formula; space group; case; theory; remark; electron work function [eV]; lab value
FeB-type TiSi; Pnma; (010) surface, 3.6 Å film; DFT-PBEsol; -; 4.3; -
Tc; -; (0001) film, about 9 Å thick, with W for the outermost Tc; DFT-PBE; -; 5.2; -
3R-niobium disulfide; -; nanosheet, thickness of 2 layers; PBE+D3(BJ); -; 6.1; -
(010) AgCa2Ge surface; Amm2, No. 38; slab thickness = 7.7 Å; DFT-PBE; -; 3.0; -
TiHfCN; P4/mmm; (110) surface, 4.5 Å film; DFT-PBE; -; 2.8; -
(001) SnHfSe4 surface; I41/a, No. 88; slab thickness = 10.3 Å; DFT-PBE; -; 5.9; -
iron phosphorus trisulfide; -; nanosheet; RPBE; -; 4.9; -
NbNiAl2; I-4m2; (100) surface, 7.6 Å film; DFT-PBE; -; 4.0; -
antimony; -; (0001) thin film, around 15 Å in thickness; DFT-PBE; -; 4.3; -
LaLu; -; (11-20) thin film, approximately 11 Å thick, with Ca on the outermost La sites; optB88-vdW; -; 1.9; -
(110) Pd2Co3 surface; I4/mmm, No. 139; slab thickness = 3.7 Å; DFT-PBEsol; -; 4.9; -
(001) silicon-II surface; -; slab thickness = 16.5 Å; DFT-PBEsol; -; 4.4; Si (Fd-3m): work function 4.85 eV (single crystal, (001) face, 2x1 reconstructed clean surface)
(010) PtTiSi surface; Pnma, No. 62; slab thickness = 9.4 Å; DFT-PBEsol; -; 4.7; -
(100) CuPt surface; C2/m, No. 12; slab thickness = 14.6 Å; DFT (LDA); -; 4.9; -
Ti2InC; P63/mmc; (11-20) surface, 6.2 Å film; DFT-PBEsol; -; 3.6; -
(110) bcc indium surface; -; slab thickness = 8.1 Å; PBE+D3; -; 3.9; In (phase not stated): work function 4.12 eV (polycrystal or average over low-index faces)
CuO; -; sheet; PBE+D3; -; 4.8; -
(101) CuRh2 surface; I4/mcm, No. 140; slab thickness = 7.3 Å; DFT-PBE; -; 4.5; -
C49 HfSi2; Cmcm; (001) surface, 7.3 Å film; DFT-PBEsol; -; 4.3; HfSi2 (Cmcm): work function 4.51 eV (298 K)
TaRu2Al; P4/mmm; (110) surface, 6.6 Å film; DFT-PBEsol; -; 4.9; -
tellurium; -; (100) thin film, approximately 11 Å thick, with S on the outermost Te sites; r2SCAN+D3(BJ)+SOC; doubtful; 5.8; -
(111) bcc potassium surface; -; slab thickness = 10.5 Å; DFT-PBEsol; -; 2.3; K (Im-3m): work function 2.25 eV (approximate, photoelectric threshold)
Ge2Si; I4/mmm, No. 139; nanosheet, thickness of 4 layers; rev-vdW-DF2; -; 4.7; -
(010) NiFe3 surface; Cmmm, No. 65; slab thickness = 7.8 Å; DFT-PBEsol; -; 4.9; -